Computed values

| formula | symmetry | method | GH [GPa] | isotropic Young's modulus in the Voigt–Reuss–Hill (VRH) scheme [GPa] | C11 [GPa] | C12 [GPa] | C13 [GPa] | C33 [GPa] |
|---|---|---|---|---|---|---|---|---|
| V₂WP₃ | P6̄2c | PET-OMAD-S (machine-learned potential) | 131.9 | 324.5 | 291.7 | 106.0 | 156.9 | 441.0 |